| Crystal | Space group | System | Method | Remark | Highest Γ-point phonon frequency [cm-1] |
|---|---|---|---|---|---|
| SnGeO4 | P21/c | - | GGA-PBE | without LO-TO splitting | 740 |
| β-AuTi₃ | Pm3̄n | +0.8% biaxial strain in the (001) plane | r²SCAN | without LO-TO splitting | 315 |